Computed values

compound	method	remark	n(633 nm)
a-B₄₅C₃₅H₂₀ (2.203 g/cm3)	r²SCAN with HSE06's shift	a learned potential made the glass; this method failed a lab check: refractive index	2.905
amorphous 80.2ZnO–19.8Al₂O₃ (mol%)	r²SCAN with HSE06's shift	a learned potential made the glass	1.846
amorphous H50Si20C15N15 at 2.210 g/cm³	r²SCAN with HSE06's shift	a learned potential made the glass; this method failed a lab check: refractive index	2.055
a-B₅₅N₃₅H₁₀ (2.595 g/cm3)	r²SCAN with HSE06's shift	a learned potential made the glass; this method failed a lab check: refractive index	2.575
amorphous C57Si35H8 at 2.580 g/cm³	r²SCAN with HSE06's shift	a learned potential made the glass; this method failed a lab check: refractive index	2.654
a-B₃₅C₃₀H₂₅Si₁₀ (1.457 g/cm3)	r²SCAN with HSE06's shift	a learned potential made the glass; this method failed a lab check: refractive index	2.119
amorphous Zn74Mg15Ge11 oxide	r²SCAN with HSE06's shift	a learned potential made the glass	1.938
amorphous 53.8Bi₂O₃–23.1PbO–9.2ZrO₂–13.8TeO₂ (mol%)	r²SCAN with HSE06's shift	a learned potential made the glass	2.320